[HSE06 hybrid DFT] MnSb2F12 [P-1, no. 2], ultrathin sheet, 1 monolayer: magnetic moment = 0.3 μ_B/atom
[DFT-LDA] SrMn2P2 [P-3m1], (11-20) surface, 7.5 Å film: magnetic moment = 0.8 μ_B/atom
[HSE06+D3(BJ)] (0001)-oriented A-Gd2O3 surface, 5.8 Å thick: magnetic moment = 2.8 μ_B/atom
[DFT-LDA] MnPdSi [P-62m, no. 189]: magnetic moment = 1.0 μ_B/atom
[revPBE] (0001)-oriented hexagonal GdCl3 surface, 8.1 Å thick: magnetic moment = 1.8 μ_B/atom
[vdW-DF2] CdMnTe2 [R3m], (11-20) surface, 6.9 Å film (remark: not the ground state): magnetic moment = 1.2 μ_B/atom
[DFT (PBE)] IrCoNiCu [Pmm2] (remark: doubtful): magnetic moment = 0.6 μ_B/atom
[DFT (PBE)] (110)-oriented NiAg surface [Pm-3m, no. 221], 8.5 Å thick: magnetic moment = 0.2 μ_B/atom
[DFT (PBEsol)] CoAl, (110) thin film, approximately 8 Å thick, with Pt on the outermost Al sites: magnetic moment = 0.6 μ_B/atom
[PBE+D3(BJ)] VOBr [Pmmn, no. 59], ultrathin sheet, 1 monolayer: magnetic moment = 0.7 μ_B/atom
[DFT (PBEsol)] (110)-oriented half-Heusler NiMnSb surface [F-43m, no. 216], 4.2 Å thick: magnetic moment = 1.3 μ_B/atom
[DFT (PBE)] FeMoSi2, (001) thin film, ca. 9 Å thick, in the ordered crystal's own setting: magnetic moment = 0.4 μ_B/atom